The etch step (*O)2SiF2 + COF2(g) → (*O)SiF3 + *OCOF (COF2 breaking the Si-O back bond) on F/SiO₂(0001) (α-quartz, F coverage 9.7 nm⁻²) (1.44 nm² cell) was studied in HSE06-D3(BJ)//r2SCAN+rVV10 with a ωB97M-V cluster correction (remark: r2SCAN+rVV10 missed its lab check on barriers), where its activation barrier (from the adsorbed state) equals 2.36 eV, its transition-state energy (relative to the separated reactants) equals 2.14 eV, its reverse barrier equals 1.48 eV and its overall barrier (largest rise from any state to a later one) equals 2.36 eV.

Within HSE06-D3(BJ)//r2SCAN+rVV10 with a ωB97M-V cluster correction, the etch step (*Si)SiI3 + H2O(g) → *SiH + SiI3(OH)(g) (H2O breaking the last Si-Si back bond) on Si(111), with one H on each top Si atom (1.15 nm² cell) (remark: r2SCAN+rVV10 missed its lab check on barriers; a lower path may exist) is found to have an activation barrier (from the adsorbed state) of 2.04 eV, a transition-state energy (relative to the separated reactants) of 1.85 eV, a reverse barrier (from the adsorbed products) of 2.67 eV and an overall barrier (largest rise from any state to a later one, desorption included) of 2.04 eV.